Simulation summary

Al6 As5 Sb1 [C222], neutral vacancy on the As sublattice (V_{As}) (site 2 of 3), 24-atom host supercell, chemical potentials taken from the elemental phases by r2SCAN+D4 → defect formation enthalpy ΔHf 4.3 eV
Sn3PtS8 [P2/m], sheet, 2 layers by HSE06+D3 → cleavage energy 0.2 J m⁻²